Computed values

When MgZn5O6 (P31m) is calculated with hybrid DFT (HSE06), the theoretical energy band gap is 2.9 eV. We ran HISS on Ti₃Ir₂AuGa₂Al (Amm2) and found that its theoretical energy band gap is 0.0 eV. We ran hybrid DFT (HSE06) on TaTiMoP3 (R3) and found that its theoretical energy band gap is 0.0 eV. We ran DFT (r2SCAN) on Cu3NbSeTe3 (R3m) and found that its theoretical energy band gap is 1.1 eV.